{"compound": "bare a-InGaZnO4", "system": "surface Zn atom (bonded to 3 O, and to N of the adsorbate; 1.5 Å below the adsorbate-free surface's top heavy atom) beside intact adsorbed Hf(NMe2)4, coverage 0.86 per nm²", "method": "PBEsol ΔSCF on r2SCAN+rVV10 geometries", "remark": "its lab check passed, but had no case like this; one small patch, and a learned potential made the glass; partly dissociated, with a bond stretched by over 18%", "XPS chemical shift of Zn 2p3/2 from the substrate component [eV]": 0.29}
{"compound": "clean wurtzite ZnO(10-10)", "system": "surface Zn atom (bonded to 3 O, and to N of the adsorbate; 0.1 Å above the adsorbate-free surface's top heavy atom) beside the adsorbed product of the step SiMe3(NMe2) → SiMe3* + NMe2*, coverage 0.75 per nm²", "method": "r2SCAN ΔSCF on r2SCAN+rVV10 geometries", "remark": "its lab check passed, but had no case like this; the product may have lower forms", "XPS chemical shift of Zn 2p3/2 from the substrate component [eV]": -0.09, "Zn 2p3/2 initial-state shift vs. the substrate line [eV]": -0.06, "relaxation contribution to the Zn 2p3/2 chemical shift with respect to the substrate peak [eV]": -0.03}